First-principles data

When the (110) face of rock-salt radium oxide (film thickness 22.1 Å) is calculated with N12-SX (remark: doubtful: it includes the strain energy of another functional's geometry), the surface energy σ is 0.7 J m-2.
When the (100) face of Ag1 Nb1 Rb2 S4 (Fddd) (film thickness 5.8 Å) is calculated with r²SCAN, the surface energy σ is 1.0 J m-2.
We ran rev-vdW-DF2 on the (010) face of In2 Ir1 La1 (Cmcm) (film thickness 10.2 Å) (remark: doubtful: it includes the strain energy of another functional's geometry) and found that its surface energy σ is 1.0 J m-2.
We ran MACE-MPA-0 (machine-learned potential) on the (110) face of Ir4 Ru1 (I4/m) (film thickness 4.3 Å) and found that its surface energy σ is 3.1 J m-2.
We ran MACE-MPA-0 (machine-learned potential) on the (100) face of Cu3 Pt1 (I4/mmm) (film thickness 3.7 Å) and found that its surface energy σ is 1.5 J m-2.
When the (11-20) face of ordered Cd₀.₂Hg₀.₂Zn₀.₆Te (R3m) (film thickness 4.4 Å) is calculated with HSE, the surface energy σ is 0.2 J m-2.
We ran GGA-PBEsol on the (101) surface of BeCu2I4 (I-42m) (21.0 Å film) and found that its surface energy σ is 0.1 J m-2.
We ran LDA on the (010) face of Al1 Ba2 (C2/m) (film thickness 9.1 Å) (remark: doubtful: it includes the strain energy of another functional's geometry) and found that its surface energy σ is 0.3 J m-2.
We ran r²SCAN on the (100) face of As1 O8 V1 Y2 (I-4m2) (film thickness 3.5 Å) and found that its surface energy σ is 0.8 J m-2.
When the (110) face of La4 Mg3 Y1 (P4/mmm) (film thickness 5.4 Å) is calculated with HSE (remark: doubtful: it includes the strain energy of another functional's geometry), the surface energy σ is 0.8 J m-2.
When the (11-20) face of Cl6 In1 Rb1 Sn1 (P312) (film thickness 10.6 Å) is calculated with GGA-PBEsol, the surface energy σ is 0.1 J m-2.
When the (110) face of Heusler Zr₂TiAl (film thickness 7.2 Å) is calculated with EAM (force field), the surface energy σ is 1.3 J m-2.
We ran PBEsol+U on the (110) surface of InCu3O2 (Cmce) (11.4 Å film) (remark: doubtful: it includes the strain energy of another functional's geometry) and found that its surface energy σ is 0.6 J m-2.
When the (100) face of Co2 Pt1 (C2/m) (film thickness 11.6 Å) is calculated with r²SCAN, the surface energy σ is 2.2 J m-2.
We ran HSE on the (010) face of Cu1 K2 Nb1 Se4 (Fddd) (film thickness 16.7 Å) and found that its surface energy σ is 0.2 J m-2.
When the (001) surface of Ta5Mo2 (C2/m) (7.2 Å film) is calculated with GGA-PBEsol, the surface energy σ is 3.3 J m-2.
When the (110) face of Ga1 Ge2 Sb1 (I-42d) (film thickness 10.4 Å) is calculated with PBEsol+D3(BJ) (remark: doubtful: it includes the strain energy of another functional's geometry), the surface energy σ is 1.0 J m-2.
We ran SCAN+rVV10 on the (100) face of CrB-type vanadium monoboride (Cmcm) (film thickness 4.5 Å) (remark: doubtful: it includes the strain energy of another functional's geometry) and found that its surface energy σ is 4.8 J m-2.
When the (100) face of ordered Ba₀.₈Ca₀.₂F₂ (I4/m) (film thickness 9.5 Å) is calculated with HSE, the surface energy σ is 0.9 J m-2.
We ran GGA-PBEsol on the (10-10) face of Ba1 Ga2 Ni1 (R-3m) (film thickness 3.6 Å) and found that its surface energy σ is 1.1 J m-2.
We ran PET-OMat-S (machine-learned potential) on the (11-20) face of B4 Ta1 V1 (P6/mmm) (film thickness 9.1 Å) and found that its surface energy σ is 2.9 J m-2.
We ran GGA-PBEsol on the (10-10) face of Rh1 Ru4 (P-3m1) (film thickness 9.3 Å) and found that its surface energy σ is 3.3 J m-2.
We ran optB88-vdW on the (0001) face of Mg8 Pt6 Sc1 (R-3) (film thickness 10.8 Å) (remark: doubtful: it includes the strain energy of another functional's geometry) and found that its surface energy σ is 1.0 J m-2.
When the (100) face of Ag1 Al1 Zr2 (I4/mmm) (film thickness 4.3 Å) is calculated with mBEEF (remark: doubtful: it includes the strain energy of another functional's geometry), the surface energy σ is 1.6 J m-2.